According to transition-state theory on r2SCAN+rVV10, the reaction [C4H10O2Si]H* + Ru(EtCp)2 → [C4H10O2Si]Ru(EtCp)* + EtCpH (Ru(EtCp)2 = bis(ethylcyclopentadienyl)ruthenium) at a full inhibitor layer of butyltrihydroxysilane (bound by Si(nBu)(OH)3 + H* → SiC4H11O2* + H2O; 2.8 per nm²) on amorphous SiO2 with 4.1 OH per nm² (1.45 nm² cell, gas at 10 Pa) (remark: not checked against measurements; one patch of a glass that a learned potential made; the slab has a lower form; with estimated vibrations) has a log10 of the prefactor of desorption of the gaseous product in s⁻¹ at 250 °C of 20.5.